DFT results

LaPtSb (P63/mmc) was studied in HSE06, intrinsic part, bands filled at 300 K, where its spin-Hall conductivity (SHC) at the HSE06 level equals 33 ħ/e S/cm and its SHC for spin along the spin-current direction (HSE06) equals 61 ħ/e S/cm. BaIrAs (P213) was studied in HSE06, intrinsic part, bands filled at 300 K, where its spin-Hall conductivity (SHC) at the HSE06 level equals 203 ħ/e S/cm and its SHC for spin along the spin-current direction (HSE06) equals 9 ħ/e S/cm. Within HSE06, intrinsic part, bands filled at 300 K, Al2Ir3Zn (P4/mmm) is found to have a spin-Hall conductivity (SHC) at the HSE06 level of 76 ħ/e S/cm and a SHC for spin along the spin-current direction (HSE06) of 38 ħ/e S/cm. Within HSE06, intrinsic part, bands filled at 300 K, BaBi2Zn2 (I4/mmm) is found to have a spin-Hall conductivity (SHC) at the HSE06 level of 21 ħ/e S/cm and a SHC for spin along the spin-current direction (HSE06) of 166 ħ/e S/cm. Within HSE06, intrinsic part, bands filled at 300 K, YPtH3 (Pm-3m) is found to have a spin-Hall conductivity (SHC) at the HSE06 level of 45 ħ/e S/cm and a SHC for spin along the spin-current direction (HSE06) of 0 ħ/e S/cm. Within HSE06, intrinsic part, bands filled at 300 K, PbBiAs (P3m1) is found to have a spin-Hall conductivity (SHC) at the HSE06 level of 792 ħ/e S/cm and a SHC for spin along the spin-current direction (HSE06) of 174 ħ/e S/cm. Cd2Pt3Zn (P4/mmm) was studied in HSE06, intrinsic part, bands filled at 300 K, where its spin-Hall conductivity (SHC) at the HSE06 level equals 343 ħ/e S/cm and its SHC for spin along the spin-current direction (HSE06) equals 9 ħ/e S/cm. Within HSE06, intrinsic part, bands filled at 300 K, BaBi2Pb2 (R-3m) is found to have a spin-Hall conductivity (SHC) at the HSE06 level of 44 ħ/e S/cm and a SHC for spin along the spin-current direction (HSE06) of 65 ħ/e S/cm. ThReCN2 (P4/mmm) was studied in HSE06, intrinsic part, bands filled at 300 K, where its spin-Hall conductivity (SHC) at the HSE06 level equals -171 ħ/e S/cm and its SHC for spin along the spin-current direction (HSE06) equals 126 ħ/e S/cm.